First-principles data

With DFT (r2SCAN), we obtain for Ba8SiGe3O16 (No. 6) a highest zone-centre vibration of the computed cell of 903.1 cm⁻¹ and an energy of mixing from Ba2SiO4 and Ba2GeO4 in the Pnma structure of 1.940 meV/atom.

Calculations on BaCaLaNbO6 (No. 8) with r²SCAN+D3(BJ)-ATM yield a highest zone-centre vibration of the computed cell of 758.2 cm⁻¹.

With DFT (r2SCAN), we obtain for CsK2Au3Br6 (No. 12) a highest zone-centre vibration of the computed cell of 246.4 cm⁻¹ and an energy of mixing from KAuBr2 and CsAuBr2 in the R-3m structure of 1.950 meV/atom.

With DFT (r2SCAN), we obtain for LiLaYC3O9F (No. 156) a highest zone-centre vibration of the computed cell of 1501 cm⁻¹.

With r²SCAN+D3(BJ), we obtain for In2Sb2Te5Se (No. 6) a highest zone-centre vibration of the computed cell of 177.3 cm⁻¹ and an energy of mixing from InSbTe3 and InSbSe3 in the R3m structure of -1.767 meV/atom.

With DFT (r2SCAN), we obtain for MgCd2Se2Te (No. 8) a highest zone-centre vibration of the computed cell of 302.1 cm⁻¹.

Calculations on MgPt3 (No. 69) with EAM (force field) yield a highest zone-centre vibration of the computed cell of 387.9 cm⁻¹.

With DFT (r2SCAN), we obtain for Sr2TlInBrCl5 (No. 1) a highest zone-centre vibration of the computed cell of 228.4 cm⁻¹ and an energy of mixing from Sr2TlInBr6 and Sr2TlInCl6 in the R3 structure of 0.346 meV/atom.

With PET-OMat-S (machine-learned potential), we obtain for Fe3GaSi2 (No. 123) a highest zone-centre vibration of the computed cell of 424.8 cm⁻¹.

Calculations on ZnInAlSe2S2 (No. 5) with hybrid DFT (HSE06) yield a highest zone-centre vibration of the computed cell of 441.5 cm⁻¹ and an energy of mixing from ZnInAlS4 and ZnInAlSe4 in the I-4 structure of 4.088 meV/atom.

With EAM (force field), we obtain for NiCuAg2 (No. 12) a highest zone-centre vibration of the computed cell of 226.0 cm⁻¹ and an energy of mixing from NiCu3 and NiAg3 in the R-3m structure of 62.42 meV/atom.

With r²SCAN+rVV10, we obtain for MoWO4Cl4 (No. 6) a highest zone-centre vibration of the computed cell of 993.8 cm⁻¹ and an energy of mixing from WO2Cl2 and MoO2Cl2 in the Pmc21 structure of 2.376 meV/atom.

Calculations on Y2O2Se (No. 139) with hybrid DFT (HSE06) yield a highest zone-centre vibration of the computed cell of 635.1 cm⁻¹.

Calculations on In2AlAsSb2 (No. 44) with hybrid DFT (HSE06) yield a highest zone-centre vibration of the computed cell of 323.1 cm⁻¹.

Calculations on Zn3HgS4 (P-43m) with DFT-PBEsol yield a highest zone-centre vibration of the computed cell of 315.1 cm⁻¹ and an energy of mixing from ZnS and HgS in the F-43m structure of 16.77 meV/atom.

Calculations on N2IBrCl2 (P-1) with r²SCAN+D3(BJ) (remark: doubtful: the cell may not be fully relaxed) yield a highest zone-centre vibration of the computed cell of 2402 cm⁻¹.